When an O atom (bonded to 4 In; 2.85 Å from the defect) at an O vacancy holding two H (charge 0; as two H on metals; the missing O was bonded to 3 In and 1 Zn; nearest metals In at 2.0 Å, In at 2.1 Å, In at 2.4 Å, Zn at 2.7 Å and In at 3.3 Å) in In-Zn-O in the amorphous phase (In:Zn at. ratio 2:1) is calculated with LAK on r²SCAN geometries (remark: such values missed their lab check; a learned potential made the glass), the quadrupole coupling C_Q of ¹⁷O is 3.30 MHz.
When an O atom (bonded to 4 In at 2.15 to 2.32 Å) in In-Ga-O in the amorphous phase (In:Ga at. ratio 2:1) (pristine structure from quench run 4) is calculated with r²SCAN (remark: such values missed their lab check; a learned potential made the glass), the quadrupole coupling C_Q of ¹⁷O is -1.70 MHz and the field-gradient asymmetry η is 0.70.
We ran LAK on r²SCAN geometries on an O atom (bonded to 2 In, 1 Ga and 1 Zn; 3.46 Å from the defect) at an O vacancy with one H 4.2 Å away (charge -1; as H on metal; the missing O was bonded to 2 In, 1 Ga and 1 Zn; the metals nearest to the vacant site are In at 1.6 Å, In at 2.0 Å, Zn at 2.2 Å, Ga at 3.3 Å and Ga at 3.4 Å) in amorphous InGaZnO4 (remark: such values missed their lab check; a learned potential made the glass; metals trap two of the electrons, and in HSE06 such forms are almost never as stable as charge +1) and found that its quadrupole coupling C_Q of ¹⁷O is -2.21 MHz.
We ran HSE06 on r²SCAN geometries on an O atom (bonded to 3 In; 3.84 Å from the defect) at an O vacancy (charge 0; the missing O was bonded to 4 In; nearest metals In at 1.7 Å, In at 2.0 Å, In at 2.3 Å, In at 2.7 Å and In at 3.4 Å) in amorphous In2O3 (remark: such values missed their lab check; a learned potential made the glass) and found that its quadrupole coupling C_Q of ¹⁷O is 5.54 MHz.
We ran HSE06 on r²SCAN geometries on an O atom (bonded to 3 In and 1 Zn; 3.54 Å from the defect) at an O vacancy with one H 2.0 Å away (charge -1; as H on metal; the missing O was bonded to 3 In; the metals nearest to the vacant site are In at 1.7 Å, In at 1.7 Å, In at 2.2 Å, Ga at 3.6 Å and Ga at 3.6 Å) in amorphous oxide with a metal composition of In:Ga:Zn = 3:1:2 (remark: such values missed their lab check; a learned potential made the glass; metals trap two of the electrons, and in HSE06 such forms are almost never as stable as charge +1) and found that its quadrupole coupling C_Q of ¹⁷O is -1.70 MHz.
We ran r²SCAN on an O atom (bonded to 3 Ga at 1.86 to 1.93 Å) in Ga-Zn-O in the amorphous phase (Ga:Zn at. ratio 2:1) (pristine structure from quench run 6) (remark: such values missed their lab check; a learned potential made the glass) and found that its quadrupole coupling C_Q of ¹⁷O is 5.23 MHz and its field-gradient asymmetry η is 0.16.
When an O atom (bonded to 1 Ga and 3 Zn; 2.61 Å from the defect) at an O vacancy (charge +2; the missing O was bonded to 5 Zn; nearest metals Zn at 2.3 Å, Zn at 2.3 Å, Zn at 2.4 Å, Zn at 2.6 Å and Zn at 2.7 Å) in Ga-Zn-O in the amorphous phase (Ga:Zn at. ratio 1:5) is calculated with r²SCAN (remark: such values missed their lab check; a learned potential made the glass; includes a lasting rearrangement of the glass), the quadrupole coupling C_Q of ¹⁷O is -2.72 MHz and the field-gradient asymmetry η is 0.70.
We ran HSE06 on r²SCAN geometries on an O atom (bonded to 3 In and 1 Ga; 3.29 Å from the defect) at an O vacancy (charge 0; the missing O was bonded to 3 In; nearest metals In at 1.6 Å, In at 2.2 Å, In at 2.6 Å, In at 2.8 Å and Ga at 3.0 Å) in amorphous In-Ga oxide (In:Ga = 3:1) (remark: such values missed their lab check; a learned potential made the glass) and found that its quadrupole coupling C_Q of ¹⁷O is -1.54 MHz.
When an O atom (bonded to 2 Ga and 1 Zn at 1.82 to 1.97 Å) (the lower in coupling of 2 such) in Ga-Zn-O in the amorphous phase (Ga:Zn at. ratio 5:1) (pristine structure from quench run 4) is calculated with HSE06 on r²SCAN geometries (remark: such values missed their lab check; a learned potential made the glass), the quadrupole coupling C_Q of ¹⁷O is 5.33 MHz.
When an O atom (bonded to 3 In and 1 Ga at 1.86 to 2.29 Å) in amorphous In-Ga-Zn oxide (In:Ga:Zn = 1:2:1) (defect-free, quenched sample 8) is calculated with HSE06 on r²SCAN geometries (remark: such values missed their lab check; a learned potential made the glass), the quadrupole coupling C_Q of ¹⁷O is 1.77 MHz.
When an O atom (bonded to 1 Ga and 3 Zn; to 1 Ga and 2 Zn without the defect; 3.81 Å from the defect) at an O vacancy with one H 4.0 Å away (charge -1; as H on metal; the missing O was bonded to 2 Ga and 2 Zn; the metals nearest to the vacant site are Ga at 1.3 Å, Zn at 1.8 Å, Zn at 2.1 Å, Zn at 3.2 Å and Zn at 3.4 Å) in Ga-Zn-O in the amorphous phase (Ga:Zn at. ratio 1:1) is calculated with HSE06 on r²SCAN geometries (remark: such values missed their lab check; a learned potential made the glass; metals trap two of the electrons), the quadrupole coupling C_Q of ¹⁷O is 2.23 MHz.
When an O atom (bonded to 2 Ga; 3.91 Å from the defect) at an O vacancy holding two H (charge +2; as one H on metal and a hydroxyl; the missing O was bonded to 3 Ga; nearest metals Ga at 1.8 Å, Ga at 2.1 Å, Ga at 2.1 Å, Ga at 3.1 Å and Ga at 3.6 Å) in In-Ga-O in the amorphous phase (In:Ga at. ratio 1:5) is calculated with r²SCAN (remark: such values missed their lab check; a learned potential made the glass), the quadrupole coupling C_Q of ¹⁷O is 5.37 MHz and the field-gradient asymmetry η is 0.62.
When an O atom (bonded to 1 In and 3 Zn at 1.94 to 2.36 Å) in In-Zn-O in the amorphous phase (In:Zn at. ratio 1:2) (pristine structure from quench run 5) is calculated with HSE06 on r²SCAN geometries (remark: such values missed their lab check; a learned potential made the glass), the quadrupole coupling C_Q of ¹⁷O is 1.75 MHz.
We ran r²SCAN on an O atom (bonded to 2 In and 1 Ga; 3.48 Å from the defect) at interstitial H (charge -1; as H on metal; nearest metals Ga at 1.8 Å, In at 1.9 Å, In at 3.0 Å, In at 3.6 Å and In at 3.7 Å) in In-Ga-O in the amorphous phase (In:Ga at. ratio 1:1) (remark: such values missed their lab check; a learned potential made the glass; usually not the lowest form at this charge; includes a lasting rearrangement of the glass; the sign means little, as η is near 1) and found that its quadrupole coupling C_Q of ¹⁷O is -4.32 MHz and its field-gradient asymmetry η is 0.94.
We ran HSE06 on r²SCAN geometries on an O atom (bonded to 1 Ga and 2 Zn at 1.83 to 1.93 Å) in amorphous oxide with a metal composition of In:Ga:Zn = 1:1:4 (pristine structure from quench run 6) (remark: such values missed their lab check; a learned potential made the glass) and found that its quadrupole coupling C_Q of ¹⁷O is 3.68 MHz.
When an O atom (bonded to 3 Ga; 3.10 Å from the defect) at an O vacancy with one H 2.3 Å away (charge -1; as H on metal; the missing O was bonded to 3 Ga; the metals nearest to the vacant site are Ga at 1.0 Å, Ga at 1.7 Å, Ga at 3.0 Å, Ga at 3.5 Å and Ga at 3.6 Å) in Ga2O3 (amorphous) is calculated with HSE06 on r²SCAN geometries (remark: such values missed their lab check; a learned potential made the glass; metals trap two of the electrons; includes a lasting rearrangement of the glass), the quadrupole coupling C_Q of ¹⁷O is 5.48 MHz.
We ran LAK on r²SCAN geometries on an O atom (bonded to 4 In; 3.02 Å from the defect) at interstitial H (charge -1; as a hydroxyl; nearest metals In at 2.6 Å, In at 2.6 Å, In at 2.7 Å, In at 2.8 Å and In at 3.1 Å) in amorphous oxide with a metal composition of In:Ga:Zn = 10:1:1 (remark: such values missed their lab check; a learned potential made the glass; it may ionize in a larger cell; metals trap two of the electrons, and in HSE06 such forms are almost never as stable as charge +1; the sign means little, as η is near 1) and found that its quadrupole coupling C_Q of ¹⁷O is 1.67 MHz.
We ran r²SCAN on an O atom (bonded to 4 In; 3.65 Å from the defect) at interstitial H (charge +1; as a hydroxyl; nearest metals Zn at 2.5 Å, In at 2.6 Å, In at 2.6 Å, In at 3.0 Å and Zn at 3.2 Å) in In-Zn-O in the amorphous phase (In:Zn at. ratio 5:1) (remark: such values missed their lab check; a learned potential made the glass; the sign means little, as η is near 1) and found that its quadrupole coupling C_Q of ¹⁷O is 1.26 MHz and its field-gradient asymmetry η is 0.96.
When an O atom (bonded to 2 In and 1 Ga at 1.85 to 2.10 Å) in amorphous oxide with a metal composition of In:Ga:Zn = 5:1:6 (pristine structure from quench run 7) is calculated with HSE06 on r²SCAN geometries (remark: such values missed their lab check; a learned potential made the glass), the quadrupole coupling C_Q of ¹⁷O is 6.08 MHz.
We ran LAK on r²SCAN geometries on an O atom (bonded to 1 In and 2 Ga; 2.60 Å from the defect) at an O vacancy holding one H (charge -1; as H on metal; the missing O was bonded to 2 Ga and 1 Zn; nearest metals Zn at 1.6 Å, Ga at 1.7 Å, Ga at 1.9 Å, Ga at 3.2 Å and Ga at 3.2 Å) in amorphous oxide with a metal composition of In:Ga:Zn = 1:4:1 (remark: such values missed their lab check; a learned potential made the glass; metals trap two of the electrons, and in HSE06 such forms are almost never as stable as charge +1) and found that its quadrupole coupling C_Q of ¹⁷O is 2.61 MHz.
We ran r²SCAN on an O atom (bonded to 1 In and 2 Ga; to 2 In and 2 Ga without the defect; 2.75 Å from the defect) at an O vacancy holding one H (charge +1; as H on metal; the missing O was bonded to 2 In and 2 Ga; nearest metals In at 2.1 Å, Ga at 2.2 Å, Ga at 2.4 Å, In at 2.5 Å and Zn at 2.9 Å) in amorphous In-Ga-Zn oxide (In:Ga:Zn = 2:3:1) (remark: such values missed their lab check; a learned potential made the glass) and found that its quadrupole coupling C_Q of ¹⁷O is -3.95 MHz and its field-gradient asymmetry η is 0.75.
When an O atom (bonded to 1 Ga and 2 Zn; 2.71 Å from the defect) at an O vacancy with one H 2.1 Å away (charge -1; as H on metal; the missing O was bonded to 1 In and 3 Zn; the metals nearest to the vacant site are Zn at 1.6 Å, Zn at 1.9 Å, In at 2.0 Å, Zn at 2.7 Å and Zn at 3.3 Å) in amorphous oxide with a metal composition of In:Ga:Zn = 3:1:1 is calculated with r²SCAN (remark: such values missed their lab check; a learned potential made the glass; it may ionize in a larger cell; metals trap two of the electrons, and in HSE06 such forms are almost never as stable as charge +1; the sign means little, as η is near 1), the quadrupole coupling C_Q of ¹⁷O is 4.35 MHz and the field-gradient asymmetry η is 0.96.
When an O atom (bonded to 2 In and 1 Ga; to 3 In and 1 Ga without the defect; 3.02 Å from the defect) at an O vacancy holding one H (charge -1; as H on metal; the missing O was bonded to 4 In; nearest metals In at 1.9 Å, In at 2.1 Å, In at 2.4 Å, In at 2.9 Å and Ga at 3.5 Å) in amorphous In-Ga-Zn oxide (In:Ga:Zn = 3:2:1) is calculated with HSE06 on r²SCAN geometries (remark: such values missed their lab check; a learned potential made the glass; it may ionize in a larger cell; metals trap two of the electrons, and in HSE06 such forms are almost never as stable as charge +1), the quadrupole coupling C_Q of ¹⁷O is 2.91 MHz.
When an O atom (bonded to 1 In and 3 Zn; 3.22 Å from the defect) at interstitial H (charge -1; as H on metal; nearest metals Zn at 1.6 Å, Zn at 1.6 Å, Zn at 2.6 Å, Zn at 2.7 Å and Zn at 2.9 Å) in In-Zn-O in the amorphous phase (In:Zn at. ratio 1:5) is calculated with r²SCAN (remark: such values missed their lab check; a learned potential made the glass; the structure isn't a minimum in HSE06; usually not the lowest form at this charge; includes a lasting rearrangement of the glass), the quadrupole coupling C_Q of ¹⁷O is -2.19 MHz and the field-gradient asymmetry η is 0.40.
When an O atom (bonded to 3 In and 1 Ga; to 2 In, 1 Ga and 1 Zn without the defect; 2.74 Å from the defect) at interstitial H (charge -1; as a hydroxyl; nearest metals Zn at 2.6 Å, In at 2.6 Å, Ga at 2.6 Å, Zn at 2.6 Å and Ga at 2.7 Å) in amorphous In-Ga-Zn oxide (In:Ga:Zn = 5:1:3) is calculated with LAK on r²SCAN geometries (remark: such values missed their lab check; a learned potential made the glass; it may ionize in a larger cell; metals trap two of the electrons, and in HSE06 such forms are almost never as stable as charge +1; includes a lasting rearrangement of the glass), the quadrupole coupling C_Q of ¹⁷O is 3.88 MHz.
We ran LAK on r²SCAN geometries on an O atom (bonded to 2 In and 1 Ga; to 3 In and 1 Ga without the defect; 2.61 Å from the defect) at interstitial H (charge +1; as a hydroxyl; nearest metals Ga at 2.4 Å, In at 2.6 Å, In at 2.7 Å, In at 2.9 Å and Ga at 3.1 Å) in amorphous In-Ga oxide (In:Ga = 1:2) (remark: such values missed their lab check; a learned potential made the glass) and found that its quadrupole coupling C_Q of ¹⁷O is 5.13 MHz.
We ran r²SCAN on an O atom (bonded to 1 In and 3 Zn; 2.83 Å from the defect) at interstitial H (charge -1; as H on metal; nearest metals Zn at 1.7 Å, Zn at 1.8 Å, Zn at 2.4 Å, Zn at 3.0 Å and Zn at 3.3 Å) in In-Zn-O in the amorphous phase (In:Zn at. ratio 1:3) (remark: such values missed their lab check; a learned potential made the glass; it may ionize in a larger cell; usually not the lowest form at this charge) and found that its quadrupole coupling C_Q of ¹⁷O is -1.67 MHz and its field-gradient asymmetry η is 0.67.
When an O atom (bonded to 1 In, 1 Ga and 2 Zn; 2.86 Å from the defect) at an O vacancy (charge +2; the missing O was bonded to 1 In and 2 Ga; nearest metals In at 2.2 Å, Ga at 2.4 Å, Ga at 2.8 Å, Ga at 2.9 Å and Zn at 3.0 Å) in amorphous oxide with a metal composition of In:Ga:Zn = 1:3:2 is calculated with HSE06 on r²SCAN geometries (remark: such values missed their lab check; a learned potential made the glass), the quadrupole coupling C_Q of ¹⁷O is -2.48 MHz.
We ran HSE06 on r²SCAN geometries on an O atom (bonded to 4 In; 2.92 Å from the defect) at an O vacancy with one H 2.6 Å away (charge -1; as H on metal; the missing O was bonded to 3 In and 1 Zn; the metals nearest to the vacant site are Ga at 1.7 Å, In at 1.7 Å, In at 2.5 Å, In at 2.9 Å and Zn at 3.2 Å) in amorphous oxide with a metal composition of In:Ga:Zn = 4:1:1 (remark: such values missed their lab check; a learned potential made the glass; metals trap two of the electrons, and in HSE06 such forms are almost never as stable as charge +1) and found that its quadrupole coupling C_Q of ¹⁷O is 1.95 MHz.
When an O atom (bonded to 3 In and 1 Zn; 3.87 Å from the defect) at an O vacancy (charge 0; the missing O was bonded to 1 In and 2 Zn; nearest metals Zn at 1.4 Å, Zn at 1.7 Å, In at 1.9 Å, Zn at 3.4 Å and Zn at 3.5 Å) in amorphous In-Zn oxide (In:Zn = 1:1) is calculated with r²SCAN (remark: such values missed their lab check; a learned potential made the glass), the quadrupole coupling C_Q of ¹⁷O is -2.68 MHz and the field-gradient asymmetry η is 0.11.
We ran HSE06 on r²SCAN geometries on an O atom (bonded to 3 In and 1 Zn; 3.49 Å from the defect) at interstitial H (charge -1; as a hydroxyl; nearest metals Zn at 2.4 Å, Zn at 2.4 Å, Ga at 2.8 Å, In at 2.9 Å and Ga at 3.0 Å) in amorphous oxide with a metal composition of In:Ga:Zn = 2:1:1 (remark: such values missed their lab check; a learned potential made the glass; it may ionize in a larger cell; metals trap two of the electrons, and in HSE06 such forms are almost never as stable as charge +1) and found that its quadrupole coupling C_Q of ¹⁷O is -0.91 MHz.
We ran HSE06 on r²SCAN geometries on an O atom (bonded to 3 In and 1 Ga at 2.10 to 2.37 Å) in amorphous In-Ga-Zn oxide (In:Ga:Zn = 2:1:2) (defect-free, quenched sample 7) (remark: such values missed their lab check; a learned potential made the glass) and found that its quadrupole coupling C_Q of ¹⁷O is -1.72 MHz.